Simulation summary

1. InGa3Al2N6 [Pmm2]: HSE calculated minimum direct band gap 2.681 eV
2. Al2ZnSeTe3 [P1]: GGA-PBEsol (remark: doubtful) hole effective mass (harmonic mean over directions) 0.308 m0